DFT results

With r2SCAN, we obtain for an O atom (bonded to 2 In and 1 Ga; 3.79 Å from the defect) at an O vacancy (charge +2; the missing O was bonded to 2 In and 1 Zn; nearest metals In at 1.9 Å, In at 2.3 Å, Zn at 2.4 Å, Ga at 3.4 Å and Ga at 3.5 Å) in amorphous InGaZnO4 (remark: not checked against measurements; a learned potential made the glass; includes a lasting rearrangement of the glass; without the cell's charged background, about 0.2 eV higher per unit of positive charge; with the core hole its sign may differ) an initial-state O 1s binding-energy shift (relative to its element's mean in the defect-free film) of -0.03 eV and an initial-state O 1s binding-energy shift (relative to the same atom without the defect) of -0.01 eV.